compound; space group; case; functional; orientationally averaged κ_ph at T = 300 K from the BTE with MLIP force constants [W/mK]; highest principal lattice thermal conductivity at 300 K from the Peierls–Boltzmann equation with a machine-learned force field [W/mK]; smallest eigenvalue of κ_lat (ML potential, phonon BTE, T = 300 K) [W/mK]; κ_L,max/κ_L,min at 300 K (MLIP, BTE); average isotopically pure lattice thermal conductivity at 300 K (BTE, machine-learning potential) [W/mK]; mean frequency-normalised phonon linewidth at 300 K from MLIP-based Boltzmann transport [%]
PtRb2Se2; Immm; temperature: 300; Boltzmann equation in PET-MAD, on a structure that the potential relaxed and DFT didn't; 2.01; 4.03; 0.98; 4.13; 2.03; 2.4
Pt2BaS4; Pnma; temperature: 300; Boltzmann equation in PET-MAD, on a structure that the potential relaxed and DFT didn't; 5.01; 9.09; 1.56; 5.83; 5.08; 0.8
Bi3Mg3NaRb2; P-6; temperature: 300; Boltzmann equation in PET-MAD, on a structure that the potential relaxed and DFT didn't; 0.93; 1.75; 0.53; 3.33; 0.94; 2.2
Ta2SrS4; Imm2; temperature: 300; Boltzmann equation in PET-MAD (on a structure that the potential relaxed and DFT didn't); 8.00; 12.50; 3.40; 3.63; 8.20; 0.8
LiCuO; I4/mmm; temperature: 300; Boltzmann equation in PET-MAD, on a structure that the potential relaxed and DFT didn't; 9.00; 9.96; 7.08; 1.41; 9.16; 1.9
half-Heusler PtTiGe; -; temperature: 300; Boltzmann equation in PET-OMat (on a structure that the potential relaxed and DFT didn't); 21.40; 21.40; 21.4; 1.00; 22.10; 0.5
Na5SiP3; C2/m; temperature: 300; Boltzmann equation in PET-MAD, on a structure that the potential relaxed and DFT didn't; 0.85; 0.98; 0.77; 1.27; 0.86; 7.7
Ca2K3As3; I4cm; temperature: 300; Boltzmann equation in PET-MAD, on a structure that the potential relaxed and DFT didn't; 0.76; 0.86; 0.55; 1.55; 0.76; 4.9
YCuTe2; P3m1; temperature: 300; Boltzmann equation in PET-MAD, on a structure that the potential relaxed and DFT didn't; 4.10; 4.50; 3.29; 1.37; 4.13; 1.7
InSrLiF6; P-31c; temperature: 300; Boltzmann equation in PET-MAD, on a structure that the potential relaxed and DFT didn't; 2.09; 2.13; 2.06; 1.03; 2.09; 6.4
AgPaO3; R-3c; temperature: 300; Boltzmann equation in PET-MAD, on a structure that the potential relaxed and DFT didn't; 4.01; 4.26; 3.89; 1.10; 4.02; 2.8
CdMgGeO4; Pnma; temperature: 300; Boltzmann equation in PET-MAD, on a structure that the potential relaxed and DFT didn't; 2.68; 3.17; 1.98; 1.60; 2.71; 4.0